Calculated properties

Within optB88-vdW//rev-vdW-DF2, atomic H adsorbed on Al/Ni-terminated NiAl(110) precovered with 2.4 (Cp) per nm² (1.64 nm² cell) (remark: the same calculation in rev-vdW-DF2 missed its lab check on clean surfaces; the search may have missed a lower arrangement of the layer) is found to have a formation energy referenced to gas-phase H2 of -0.24 eV. cyclo[C(CH2CH3)(SiCl)CHCHCHCH] adsorbed on Ni/Si-terminated NiSi(010) (axes b < a < c) was studied in rev-vdW-DF2, where its shortest adsorbate-to-substrate Si–Ni bond distance equals 2.34 Å, its shortest silicon-silicon bond from adsorbate to surface equals 2.35 Å, its shortest adsorbate-to-substrate C–Ni bond distance equals 2.18 Å, its shortest adsorbate-to-substrate C–Si bond distance equals 1.92 Å, its max. C-C bond length (adsorbate) equals 1.56 Å and its carbon–silicon bond length in the adsorbate equals 1.98 Å. Within B3LYP-D4/C-PCM, INT2 for In–As cleavage by H2SO4 in the InAs cluster model In(OH)2(H2O)-AsH2 in aqueous solution (3 further explicit waters, etchant at 1 mol/L, its parts already together, a path on which the metal first binds the new group; at this point: with the bond whole and a new group other than water on the metal) is found to have an indium–arsenic separation along the bond to the leaving group of 2.696 Å. Within ωB97M-V/SMD//B3LYP-D4, aqueous-phase rupture of the Zr–N linkage in Zr(OH)3-NHZr(OH)3, a molecular model of surface-oxidised zirconium nitride, by H2O2 whose O–O bond stays unbroken (3 further explicit waters, etchant at 1 mol/L, a path on which the metal first binds the new group) (remark: this method missed its lab check; in ωB97M-V/SMD it lies below a neighboring minimum, so is no barrier from that side; includes the metal's uptake of water; the metal may hold too few waters; forms with a further bridge, which can be much lower, were left out) is found to have a ΔG(25 °C) for separated reactants → TS3 (H transfer accompanying Zr–O formation) of -160.0 kJ/mol. A C atom (bonded to O and 2 C, and to Cu of the surface; C-O 1.31 Å, C-C 1.40 to 1.53 Å, C-surface Cu 2.36 Å) of intact adsorbed hexafluoroacetylacetone (enol) on bare Cu(111) (coverage 1.14 per nm²) was studied in PBEsol ΔSCF on r2SCAN+rVV10 geometries (remark: its lab check passed, but had no case like this), where its C 1s BE (vs. EF, one-point calibration to experiment) equals 285.75 eV. A full inhibitor layer of butanethiol (bound by BuSH + OH* → C4H9S* + H2O) on hydroxylated wurtzite ZnO(0001), with 5.6 bridging OH per nm² (1.44 nm² cell, 5.5 molecules per nm²) was studied in r2SCAN+rVV10 (remark: this method missed its lab check on layers' densities and losses), where its mean reaction energy per molecule equals -0.83 eV and its ΔE_rxn for re-adsorbing the most weakly bound molecule equals -0.83 eV. Within detailed balance with unit sticking on optB88-vdW//rev-vdW-DF2, NO adsorbed on Ir(211) (remark: the same calculation in rev-vdW-DF2 missed its lab check on binding energies) is found to have a common logarithm of the desorption rate coefficient k_des in s⁻¹ at 200 °C of -13.4, a common logarithm of the desorption rate coefficient k_des in s⁻¹ at 300 °C of -8.3 and a common logarithm of the desorption rate coefficient k_des in s⁻¹ at 400 °C of -4.8. Within HSE06 (partly with r2SCAN force constants) + T-matrix and Boltzmann transport, Sb_Ga in zinc-blende gallium arsenide (charge +2, no free-carrier scattering, 1e20 defects/cm³) (remark: the same calculation in r2SCAN missed its lab check on dopants that give free carriers; the defect's scattering is probably a little low; the change in the bonds probably reaches beyond the atoms calculated; from a small supercell, whose images affect the defect strongly) is found to have a phonon heat conductivity at a temperature of 200 K of 52.2 W/m·K, a phonon heat conductivity at a temperature of 400 K of 27.0 W/m·K and a phonon heat conductivity at a temperature of 600 K of 18.0 W/m·K. Within HSE06 on r2SCAN geometries (VASP), substitutional Bi on the Sb site at the (111) intrinsic stacking fault in InSb (indium antimonide) (F-43m) (charge 0, relative to its site in the bulk) (remark: not checked against measurements) is found to have a relative defect energy ΔE at a hexagonal (h) site 0.5 Å from the fault mid-plane towards the anion-polar face of -0.003 eV and a site energy at 3.3 Å from the fault center toward the cation face (hexagonal stacking) of -0.006 eV. a substrate-free ZrO2 film 6 cation layers thick, cut parallel to the (100) plane of the monoclinic P21/c crystal (with 1 HF taken up on each face per 28 Å² cell) was studied in HSE06 on r2SCAN+rVV10 geometries (remark: not checked against measurements), where its surface energy per unit area (mean of both faces, relative to the crystal and free HF at 0 K) equals 0.40 J/m^2, its energy with respect to the bulk monoclinic (P21/c) phase and isolated HF at 0 K equals 116.2 meV per cation and its integral adsorption energy per HF, starting from the uncovered film (negative for exothermic uptake) equals -2.110 eV. V_C in diamond (carbon) (charge -1, spin 3/2, about Td symmetry, nucleus: C with 4 C at 1.54 to 1.55 Å, 2.44 Å from the atom with the most spin, mean of 12 alike) was studied in HSE06 hybrid DFT, where its carbon-13 contact hyperfine coupling equals 10.6 MHz, its dipolar ¹³C hyperfine coupling constant T (A∥ = a_iso + 2T) equals 1.44 MHz, its Voronoi spin population of the atom equals 0.032 electrons, its l = 0 projected spin population in the atom's PAW sphere equals 0.005 electrons and its Np↑ − Np↓ in the atom's PAW sphere equals 0.020 electrons. wurtzite GaN with Y on 4.17% of the cation sites (stress-free, one quasi-random Ga46Y2N48 cell, single domain) was studied in r2SCAN+rVV10 (remark: not checked against measurements), where its piezoelectric modulus e33 equals 0.92 C m⁻², its piezoelectric modulus e31 equals -0.47 C m⁻², its piezoelectric modulus e15 equals -0.33 C m⁻² and its e31,f equals -0.73 C m⁻². Within TASK, Sn_Ga with added H near the a-SiO2/a-InGaZnO4 interface (0.2 Å into the amorphous InGaZnO4 from interface 1) (remark: one site in one model; the glass itself may hold the carrier; the same calculation in HSE06 missed its lab check) is found to have a trap energy ET − EV for the +2/0 transition, with respect to the a-InGaZnO4 valence band of 2.38 eV. Within r2SCAN ΔSCF on r2SCAN+rVV10 geometries, a Hf atom (in Cl3Hf; bonded to 3 Cl, and to 2 O of the surface) of the adsorbed product of the step O-H* + HfCl4 → O-HfCl3* + HCl on amorphous SiO2 surface at a coverage of 4.1 OH per nm² (coverage 0.69 per nm²) (remark: not checked against measurements; one small patch, and a learned potential made the glass; the surface is metastable, as it has a lower form; the product may have lower forms; less sure for a transition metal in a compound) is found to have a hafnium 4f7/2 core-electron binding energy shift (ΔCEBE) from Hf bonded to 4 Cl in gaseous HfCl4 of -1.06 eV, a Hf 4f7/2 BE shift, initial-state part (reference: Hf bonded to 4 Cl in gas-phase HfCl4) of -0.48 eV and a screening term in ΔEB(Hf 4f7/2) relative to Hf bound to 4 Cl in HfCl4(g) of -0.58 eV. Interstitial Ta in hexagonal La2O3 (P-3m1) was studied in DD-RSH-CAM (remark: a lower state may be missing; spin-orbit coupling matters here, and is left out; less sure for a partly filled d or f shell; r2SCAN misplaces the host's 4f levels; the host's gap may be too wide; this method missed its lab check), where its trap level Et − Ev (3+/2+) equals 4.41 eV, its trap depth Ec − Et (3+/2+) equals 1.88 eV, its trap level Et − Ev (2+/+) equals 4.74 eV and its trap depth Ec − Et (2+/+) equals 1.54 eV. The reaction O-H* + HfCl4 → O-HfCl3* + HCl at a full inhibitor layer of 2,2,6,6-tetramethyl-3,5-heptanedione (enol) (bound by Hthd + OH* → C11H19O2* + H2O; 1.7 per nm²), less one molecule per cell, on a-HfO2 with a surface OH coverage of 6.7 per nm² (1.19 nm² cell, gas at 10 Pa) was studied in transition-state theory on rev-vdW-DF2//r2SCAN+rVV10 (remark: not checked against measurements; an unconfirmed saddle; one patch of a glass that a learned potential made; with estimated vibrations), where its log10 of the net rate per site in s⁻¹ at 150 °C, ignoring competing reactions equals 4.0, its log10 of the net rate per site in s⁻¹ at 250 °C, ignoring competing reactions equals 4.1 and its log10 of the net rate per site in s⁻¹ at 350 °C, ignoring competing reactions equals 4.1. Within RPBE on r2SCAN geometries, Mo diffusion via vacancies in TiSi2 (titanium disilicide) (Fddd) (on Ti's site, paired with a vacancy of Ti, axes a < b < c) (remark: not checked against measurements; activation energies built on it missed their lab check) is found to have a 3D migration barrier of 4.86 eV and a peak energy of the highest impurity–vacancy exchange step, measured from the most strongly bound impurity–vacancy pair of 4.86 eV. oxygen vacancy in amorphous Ga–Zn–O (Ga:Zn = 1:1) (162-atom sample no. 7, Fermi level at the conduction band minimum, against ½O2) was studied in HISS (remark: a learned potential made the glass; not checked against measurements), where its formation energy at the most stable site in charge state +2 equals 4.14 eV and its formation energy at the most stable site in charge state 0 equals 3.45 eV. Sc3NiSi3 (C2/m) (r2SCAN structure, axes b < a < c) was studied in HSE06 + Boltzmann transport with a constant mean free path (remark: the same calculation in r2SCAN missed its lab check), where its ordinary RH at 295 K (low-field limit, directional average, negative if electron-like) equals 4.63 ×10⁻¹⁰ m³/C. Within r2SCAN meta-GGA, H_i defect in amorphous In-Ga-Zn oxide, cation ratio In:Ga:Zn = 1:4:1 (174-atom sample no. 3) (remark: a learned potential made the glass; not checked against measurements; the RPA puts such levels lower in energy) is found to have a depth of the (+1/-1) level below the conduction band edge with each charge state at its most stable site and only the hydride counted at -1 of -0.47 eV and an E_CBM − ε(+1/-1), each charge state in its own ground-state site of -0.40 eV. Within PBE0-D3(BJ)//ωB97X-D3(BJ), the gas-phase dissociative electron attachment e⁻ + CuCp(CO) → Cu(CO)⁻ (as loosely held pieces) + Cp (remark: not checked against measurements; a ground state's spin is unsure) is found to have a thermochemical threshold Eth(0 K) of 3.03 eV. Within r2SCAN + dilute-defect thermodynamics, interstitial Mo in Al5Mo (R-3c) (remark: not checked against measurements; a host atom left its site as it relaxed; may depend on the cell's size) is found to have an E_f,eff (low T, stoichiometric composition) of 6.50 eV. polar Pca2₁ Hf0.5Zr0.5O2 containing Mg on 3.12% of cation sites together with compensating O-site vacancies on 1.56% of O sites ((111) film at +3% biaxial strain, one quasi-random Zr16Hf15MgO63 cell, uniform polarization reversal with oxygen crossing the cation planes, through Pbcm) was studied in DFT-LDA (remark: the same calculation in r2SCAN+rVV10 missed its lab check; real films switch at far lower fields), where its ideal coercive field from the steepest point of the switching energy profile, forward equals 18.2 MV/cm and its intrinsic coercive field from the maximum slope of the switching path, backward equals 18.0 MV/cm. Within transition-state theory on optB88-vdW//r2SCAN+rVV10, the reaction O-H* + Si(nPr)(OMe)3 → O-Si(nPr)(OMe)2* + MeOH (Si(nPr)(OMe)3 = trimethoxy(propyl)silane) on TiN(111) surface with a full O monolayer at bulk-continuation N sites, one in three O present as O-H (0.93 nm² cell, gas at 10 Pa) (remark: r2SCAN+rVV10 missed its lab check on sticking probabilities) is found to have a decadic logarithm of the reverse reaction rate constant, k in s⁻¹, at 250 °C of -1.0 and a log10 of the probability of reaction per gas-surface collision at 250 °C of -6.0.